Computed values

With LAK on r²SCAN geometries, we obtain for an O atom (bonded to 1 In, 1 Ga and 1 Zn at 1.85 to 2.19 Å) in reduced-density amorphous InGaZnO4 (ρ = 4.75 g cm⁻³) (melt-quench model no. 4, without defects) (remark: such values missed their lab check; a learned potential made the glass) a ¹⁷O QCC (C_Q) of 5.04 MHz.
With LAK on r²SCAN geometries, we obtain for an O atom (bonded to 1 In, 1 Ga and 1 Zn; 2.58 Å from the defect) at an O vacancy holding one H (charge +1; as H on metal; the missing O was bonded to 3 In and 1 Ga; nearest metals In at 2.0 Å, In at 2.2 Å, In at 2.3 Å, Ga at 2.8 Å and Zn at 3.2 Å) in amorphous mixed oxide of indium, gallium and zinc in the atomic proportions 3:1:2 (remark: such values missed their lab check; a learned potential made the glass) a ¹⁷O QCC (C_Q) of 4.26 MHz.
Calculations on an O atom (bonded to 3 In and 1 Ga; 3.57 Å from the defect) at an O vacancy holding one H (charge -1; as H on metal; the missing O was bonded to 1 In and 2 Ga; nearest metals Ga at 1.9 Å, Ga at 2.0 Å, In at 2.2 Å, In at 3.1 Å and Ga at 3.2 Å) in amorphous indium gallium oxide with an atomic In:Ga ratio of 1:1 with HSE06 on r²SCAN geometries (remark: such values missed their lab check; a learned potential made the glass; it may ionize in a larger cell; metals trap two of the electrons, and in HSE06 such forms are almost never as stable as charge +1) yield a ¹⁷O QCC (C_Q) of 2.77 MHz.
Calculations on an O atom (bonded to 2 In, 1 Ga and 1 Zn; 3.97 Å from the defect) at interstitial H (charge -1; as a hydroxyl; nearest metals Zn at 2.7 Å, Ga at 2.7 Å, Zn at 2.7 Å, In at 2.8 Å and In at 3.0 Å) in amorphous mixed oxide of indium, gallium and zinc in the atomic proportions 4:2:3 with LAK on r²SCAN geometries (remark: such values missed their lab check; a learned potential made the glass; metals trap two of the electrons, and in HSE06 such forms are almost never as stable as charge +1; includes a lasting rearrangement of the glass; the sign means little, as η is near 1) yield a ¹⁷O QCC (C_Q) of 1.25 MHz.